Relaxed structures from a DFT study of interstitial O at the coherent twin boundary on (111) in Pt (Fm-3m)

They can include metastable forms and reference structures, such as a clean host or a free molecule. Learned potentials proposed many of the starting structures, and made any amorphous part.

A guest at one site (OPt192), relaxed in r2SCAN:
193
Lattice="8.3613 -4.8274 0 0 9.6548 0 0 0 36.4897" pbc="T T T"
Pt 8.127 -3.082 2.146
Pt 3.02 1.745 2.146
Pt 1.393 8.581 2.146
Pt 5.48 -3.161 2.216
Pt 4.117 -0.767 2.219
Pt 6.871 -0.751 2.216
Pt 5.668 1.666 2.216
Pt 1.393 3.951 2.219
Pt 4.276 4.077 2.216
Pt 7.03 4.06 2.219
Pt 0.001 6.328 2.216
Pt 2.785 6.328 2.216
O 1.393 0.805 2.817
Pt 6.973 -4.008 4.526
Pt 5.551 -1.595 4.512
Pt 8.351 -1.621 4.526
Pt 4.174 0.82 4.526
Pt 6.967 0.805 4.523
Pt 2.796 3.207 4.526
Pt 5.596 3.232 4.512
Pt 1.393 5.606 4.512
Pt 4.18 5.633 4.523
Pt 0.015 8.045 4.526
Pt 2.771 8.045 4.526
Pt 1.393 0.805 4.822
Pt 4.191 -2.416 6.794
Pt 6.974 -2.417 6.804
Pt 5.582 -0.007 6.794
Pt 4.173 2.41 6.804
Pt 6.956 2.411 6.794
Pt 0.002 4.839 6.794
Pt 2.784 4.839 6.794
Pt 5.565 4.821 6.794
Pt 1.393 7.25 6.804
Pt 2.815 -0.016 6.91
Pt 1.393 2.447 6.91
Pt 8.332 4.812 6.91
Pt 4.201 -0.816 9.125
Pt 6.977 -0.804 9.099
Pt 5.568 1.602 9.099
Pt 8.356 1.618 9.099
Pt 1.393 4.048 9.125
Pt 4.17 4.023 9.099
Pt 6.946 4.012 9.125
Pt 2.791 6.446 9.099
Pt 5.579 6.429 9.099
Pt 8.357 -3.215 9.164
Pt 2.79 1.612 9.164
Pt 1.393 8.847 9.164
Pt 6.959 -2.408 11.415
Pt 2.791 -0.002 11.434
Pt 5.575 0.005 11.407
Pt 8.357 0 11.407
Pt 1.393 2.419 11.434
Pt 4.188 2.419 11.415
Pt 6.97 2.412 11.407
Pt 2.79 4.827 11.407
Pt 5.572 4.832 11.407
Pt 8.356 4.826 11.434
Pt 1.393 7.232 11.415
Pt 4.177 7.239 11.407
Pt 6.966 -4.02 13.683
Pt 5.57 -1.606 13.673
Pt 8.358 -1.608 13.683
Pt 1.393 0.805 13.695
Pt 4.181 0.808 13.683
Pt 6.967 0.805 13.673
Pt 2.789 3.219 13.683
Pt 5.577 3.221 13.673
Pt 1.393 5.629 13.673
Pt 4.18 5.633 13.673
Pt 0.001 8.044 13.683
Pt 2.785 8.044 13.683
Pt 5.572 -3.216 15.944
Pt 4.18 -0.804 15.947
Pt 6.965 -0.803 15.944
Pt 5.575 1.611 15.944
Pt 1.393 4.024 15.947
Pt 4.182 4.024 15.944
Pt 6.967 4.024 15.947
Pt 0 6.435 15.944
Pt 2.786 6.435 15.944
Pt 8.359 -3.217 15.953
Pt 2.788 1.611 15.953
Pt 1.393 8.849 15.953
Pt 4.179 -2.413 18.215
Pt 6.966 -2.412 18.216
Pt -0.001 0.001 18.219
Pt 2.786 0.001 18.219
Pt 5.573 0.001 18.215
Pt 8.36 0 18.215
Pt 1.393 2.414 18.219
Pt 4.181 2.415 18.216
Pt 6.968 2.415 18.215
Pt 2.787 4.828 18.215
Pt 5.574 4.829 18.215
Pt 1.393 7.241 18.216
Pt 6.967 -4.022 20.486
Pt 2.786 -1.608 20.486
Pt 5.573 -1.608 20.484
Pt 1.393 0.805 20.489
Pt 4.18 0.805 20.486
Pt 6.967 0.805 20.484
Pt -0.001 3.219 20.486
Pt 2.787 3.219 20.486
Pt 5.574 3.219 20.484
Pt 1.393 5.632 20.484
Pt 4.18 5.633 20.484
Pt -0.001 8.046 20.486
Pt 5.573 -3.217 22.752
Pt 8.36 -3.217 22.754
Pt 1.393 -0.804 22.754
Pt 4.18 -0.804 22.753
Pt 6.967 -0.804 22.752
Pt 2.787 1.61 22.754
Pt 5.574 1.61 22.752
Pt 1.393 4.023 22.753
Pt 4.181 4.024 22.752
Pt 6.967 4.024 22.753
Pt -0.001 6.437 22.752
Pt 2.786 6.437 22.752
Pt 8.36 -4.827 25.018
Pt 4.18 -2.413 25.016
Pt 6.967 -2.413 25.017
Pt 2.787 0.001 25.018
Pt 5.574 0.001 25.016
Pt 8.36 0.001 25.016
Pt 1.393 2.415 25.018
Pt 4.18 2.414 25.017
Pt 6.967 2.414 25.016
Pt 2.787 4.828 25.016
Pt 5.574 4.828 25.016
Pt 1.393 7.242 25.017
Pt 6.966 -4.021 27.311
Pt 2.786 -1.609 27.311
Pt 5.572 -1.608 27.311
Pt 8.359 -1.608 27.311
Pt 1.393 0.805 27.309
Pt 4.181 0.806 27.311
Pt 6.967 0.805 27.312
Pt 2.788 3.219 27.311
Pt 5.575 3.22 27.311
Pt 1.393 5.632 27.311
Pt 4.18 5.633 27.312
Pt 0 8.045 27.311
Pt 4.179 -2.412 29.606
Pt 6.967 -2.413 29.605
Pt 0.001 0.002 29.604
Pt 2.785 0.002 29.604
Pt 5.572 0.001 29.606
Pt 1.393 2.413 29.604
Pt 4.18 2.415 29.605
Pt 6.968 2.415 29.606
Pt 0 4.827 29.606
Pt 2.786 4.827 29.606
Pt 5.575 4.829 29.606
Pt 1.393 7.242 29.605
Pt 5.571 -3.214 31.869
Pt 1.393 -0.804 31.872
Pt 4.174 -0.8 31.868
Pt 6.963 -0.803 31.869
Pt -0.001 1.61 31.872
Pt 2.786 1.61 31.872
Pt 5.576 1.613 31.869
Pt 1.393 4.017 31.868
Pt 4.184 4.025 31.869
Pt 6.973 4.027 31.868
Pt 0.001 6.433 31.869
Pt 2.785 6.433 31.869
Pt 6.969 -4.013 34.135
Pt 5.55 -1.594 34.133
Pt 8.353 -1.615 34.135
Pt 1.393 0.805 34.149
Pt 4.178 0.815 34.135
Pt 6.967 0.805 34.145
Pt 2.794 3.213 34.135
Pt 5.598 3.233 34.133
Pt 1.393 5.605 34.133
Pt 4.18 5.633 34.145
Pt 0.008 8.043 34.135
Pt 2.777 8.043 34.135
Pt 6.889 -2.368 36.374
Pt 0.013 0.009 36.425
Pt 2.772 0.009 36.425
Pt 5.538 0.039 36.418
Pt 8.346 -0.049 36.418
Pt 1.393 2.398 36.425
Pt 7.018 2.426 36.418
Pt 4.259 2.46 36.374
Pt 2.802 4.778 36.418
Pt 5.609 4.866 36.418
Pt 1.393 7.151 36.374
Pt 4.129 7.254 36.418
